We ran rev-vdW-DF2 on RuO4 adsorbed on Ru/Si-terminated CsCl-type RuSi(110) precovered with 4.1 I per nm² (0.97 nm² cell) (remark: the surface itself rearranges; the layer rearranges into a higher form than its reference, and a lower one may exist) and found that its d_min(Ru_ads-Ru_surf) is 2.37 Å, its shortest Ru-Si distance (adsorbate Ru, surface Si) is 2.88 Å, its shortest O-Si distance (adsorbate O, surface Si) is 1.67 Å, its shortest O-Ru distance (adsorbate O, surface Ru) is 2.23 Å and its longest Ru–O bond in the adsorbed species is 2.10 Å.